Task: estimate the GGA-PBEsol result for Al₂GaPSb₂ (space group P3m1).
Answer: K0 58 GPa

Q: What does GGA-PBEsol give for NiCaF₆ (space group R-3)?
A: The static k value is 6.2.

Task: estimate the vdW-DF result for CuKSe (space group P-6m2).
Answer: enthalpy of formation -0.79 eV per atom

Task: estimate the GGA-PBEsol result for ZnZrSc₂ (space group P4mm) (remark: without LO-TO splitting).
Answer: highest phonon wavenumber at q = 0 (without LO–TO splitting) 213 1/cm